{"formula": "rock-salt KCl", "sg": "Fm-3m, no. 225", "case": "lattice fixed to that of TlCl", "xc": "DFT-LDA", "conduction-band effective mass [m0]": 0.42, "experimental value": "unstrained KCl (rock salt, Fm-3m): electron mass = 0.92 m_e (polaron mass)"}
{"formula": "KNaSeS", "sg": "P3m1, no. 156", "xc": "DFT (PBEsol)", "conduction-band effective mass [m0]": 0.23}
{"formula": "GaAl2As2Bi", "sg": "I-4m2", "xc": "r2SCAN meta-GGA", "conduction-band effective mass [m0]": 0.05}
{"formula": "Zn2SnPbTe4", "sg": "I-4, no. 82", "xc": "r2SCAN meta-GGA", "conduction-band effective mass [m0]": 0.44}
{"formula": "BiMgRb", "sg": "P4/nmm, no. 129", "xc": "BLYP", "remark": "doubtful: the gap is so narrow that the bands may be inverted", "conduction-band effective mass [m0]": 0.05}
{"formula": "NbLaSrBaO6", "sg": "Cm, no. 8", "xc": "r2SCAN meta-GGA", "remark": "doubtful", "conduction-band effective mass [m0]": 1.09}
{"formula": "In2Ge2ScGaS6", "sg": "C2, no. 5", "xc": "HSE06 hybrid DFT", "remark": "doubtful", "conduction-band effective mass [m0]": 0.21}
{"formula": "AuCs2I", "sg": "Cmcm, no. 63", "xc": "r2SCAN meta-GGA", "conduction-band effective mass [m0]": 0.76}
{"formula": "Pb4S2SeTe", "sg": "I-4m2, no. 119", "xc": "r2SCAN meta-GGA", "conduction-band effective mass [m0]": 0.17}
{"formula": "BiSb3P4Te4", "sg": "P1", "xc": "r2SCAN+D3(BJ)", "conduction-band effective mass [m0]": 0.45}
{"formula": "Y2TaNbO8", "sg": "P2", "xc": "r2SCAN meta-GGA", "conduction-band effective mass [m0]": 3.64}
{"formula": "KRbNa2S2", "sg": "P4mm", "xc": "DFT (PBEsol)", "conduction-band effective mass [m0]": 0.28}
{"formula": "InGa3P2Sb2", "sg": "C2", "xc": "r2SCAN meta-GGA", "conduction-band effective mass [m0]": 0.07}
{"formula": "Zr3S2Se4", "sg": "P3m1, no. 156", "xc": "rVV10", "conduction-band effective mass [m0]": 0.54}
{"formula": "Zn2Ag2TeO6", "sg": "C2/m, no. 12", "xc": "DFT (PBEsol)", "conduction-band effective mass [m0]": 0.48}
{"formula": "HfZr3Br8", "sg": "R3m", "xc": "r2SCAN+D3(BJ)", "conduction-band effective mass [m0]": 0.61}
{"formula": "Zr2HfS3Se3", "sg": "P3m1, no. 156", "xc": "rVV10", "conduction-band effective mass [m0]": 0.60}
{"formula": "YH2S2Cl", "sg": "P21/m", "xc": "BEEF-vdW", "conduction-band effective mass [m0]": 0.94}
{"formula": "ZnSiSb2", "sg": "I-42d", "xc": "rev-vdW-DF2", "conduction-band effective mass [m0]": 0.02}
{"formula": "Ba4N2HI", "sg": "R-3m, no. 166", "xc": "DFT-LDA", "conduction-band effective mass [m0]": 0.75}
{"formula": "Ca2MgAsClI2", "sg": "Pm", "xc": "r2SCAN meta-GGA", "conduction-band effective mass [m0]": 0.38}
{"formula": "CuLi4NCl2", "sg": "Immm, no. 71", "xc": "DFT (PBEsol)", "remark": "doubtful", "conduction-band effective mass [m0]": 0.46}
{"formula": "Sn3TiS5Se3", "sg": "P3m1, no. 156", "xc": "r2SCAN+rVV10", "remark": "doubtful", "conduction-band effective mass [m0]": 0.90}
{"formula": "KCsH2", "sg": "R3m, no. 160", "xc": "r2SCAN meta-GGA", "conduction-band effective mass [m0]": 0.47}